DFT results

hexagonal AlP (aluminum phosphide) (space group P6<sub>3</sub>/mmc); SevenNet-l3i5 (machine-learned potential) (remark: doubtful: it relaxed to a cell whose proportions differ from the given one's by over 8%); energy relative to zinc blende: 242.1 meV/atom
trigonal V<sub>3</sub>Fe<sub>8</sub>Al intermetallic (space group P3m1); GGA-PBE; magnetic moment: 0.66 μB per atom
trigonal MgCdZnO<sub>3</sub> (magnesium cadmium zinc oxide) (space group P3m1); GW (G0W0 from PBE); calculated min. direct gap: 2.142 eV
tetragonal In<sub>2</sub>AlPSb<sub>2</sub> (space group I-4m2); SCAN; m<sub>e</sub>*: 0.05 m0